[DD-PBE0 on HSE06 geometries] monoclinic zirconia (P2_1/c, #14), point defect W(Zr), charge 0, spin 1, about C1 symmetry, nucleus: Zr with 7 O at 2.06 to 2.26 Å, 3.45 Å from the atom with the most spin (remark: hardly checked against measurements for such a metal; the isotropic part is numerically unsure by about 3 MHz; the isotropic part lacks core polarization): isotropic ⁹¹Zr hyperfine coupling a = -5.40 MHz
[r²SCAN on HSE06 geometries] HZO (HfZrO4) (Pc, #7), (Ta(Hf) + Sc(Hf)) complex, polar orthorhombic phase, Hf and Zr in alternate (001) planes, charge -1, spin 1/2, about C1 symmetry, nucleus: Zr with 7 O at 2.04 to 2.26 Å, 3.44 Å from the atom with the most spin (remark: hardly checked against measurements for such a metal; the isotropic part is numerically unsure by about 3 MHz; the isotropic part lacks core polarization; in a test radical the isotropic part was over 25% off the all-electron value): isotropic ⁹¹Zr hyperfine coupling a = -6.48 MHz
[PBEsol on HSE06 geometries] zircon-type ZrSiO4, (V(O) + V(O)) complex, charge -1, spin 1/2, about C2 symmetry, nucleus: Zr with 6 O at 2.23 to 2.32 Å, with the most spin (remark: hardly checked against measurements for such a metal; this charge is never the stable one; much of the isotropic part may be the PAW potential's error; the isotropic part is numerically unsure by about 3 MHz; the orbital term is left out, and may be large; the isotropic part lacks core polarization): isotropic ⁹¹Zr hyperfine coupling a = 75.7 MHz
[HSE06] hexagonal lanthanum oxide, (V(O) + Zr(La)) complex, charge -2, spin 3/2, on the O site with 4 La at a mean 2.39 Å, about C3v symmetry, nucleus: Zr with 3 O at 2.06 Å, part of the defect, 3.42 Å from the atom with the most spin (remark: hardly checked against measurements for such a metal; the isotropic part is numerically unsure by about 3 MHz; the isotropic part lacks core polarization): isotropic ⁹¹Zr hyperfine coupling a = 55.0 MHz
[r²SCAN on HSE06 geometries] monoclinic hafnium oxide, (V(O) + Zr(Hf)) complex, charge +1, spin 1/2, on the O site with 3 Hf at a mean 2.08 Å, about C1 symmetry, nucleus: Zr with 6 O at 2.03 to 2.24 Å, part of the defect and with the most spin (remark: the isotropic part is numerically unsure by about 3 MHz; the isotropic part lacks core polarization; in a test radical the isotropic part was over 25% off the all-electron value): isotropic ⁹¹Zr hyperfine coupling a = -85.2 MHz